First-principles data

* orthorhombic RbBaPS₄ in Pnma, no. 62, at 300 K: r2SCAN+rVV10 cubic anharmonic force as a percentage of the harmonic force at classical thermal displacements 19, percentage contribution of four-phonon processes to the scattering of heat-carrying phonons 26, off-diagonal contribution to lattice thermal conductivity in percent 37